Calculated properties

Q: What does DFT-LDA give for the (110) surface of RhAl3 intermetallic (P4/mmm, No. 123) (thickness t = 10.1 Å)?
A: The work function is 4.70 eV.

Q: What does r2SCAN meta-GGA give for the (11-20) surface of W2Ag intermetallic (P-3m1, No. 164) (thickness t = 11.6 Å)?
A: The work function is 4.97 eV.

Q: What does PW91 give for the (101) surface of RuNiSi4 (P4/mmm) (9.6 Å film)?
A: The work function is 4.94 eV.

Q: What does DFT (PBE) give for the (110) surface of MnCoPdNi intermetallic (Pmm2, No. 25) (thickness t = 8.6 Å)?
A: The work function is 4.68 eV.

Task: estimate the DFT (PBE) result for the (001) surface of MoPt2-type VNi2 (thickness t = 7.5 Å).
Answer: work function 4.55 eV

Q: What does DFT (PBE) give for the (001) surface of tungsten molybdenum silicide (W2MoSi6) (C222, No. 21) (thickness t = 13.2 Å)?
A: The work function is 4.27 eV.

Task: estimate the DFT (PBEsol) result for the (001) surface of epsilon-AuSn2 (thickness t = 5.9 Å).
Answer: work function 4.16 eV

Q: What does DFT-LDA give for the (10-10) surface of NiAs-type NiBi (P63/mmc, No. 194) (thickness t = 10.9 Å)?
A: The work function is 4.25 eV.